Simulation summary

When CrSi2-type TaGe2 (at a pressure of 5 GPa) is calculated with DFT-LDA, the DOS within ~0.2 eV of EF is 0.364 states/eV per atom.